Formula & Symmetry & System & Theory & Remark & Surface energy per unit area [J/m²] \\
\hline
Zr$_4$BaN$_6$ & P2/m, monoclinic & (0 0 1) surface plane & DFT-r2SCAN & may be polar & 1.8 \\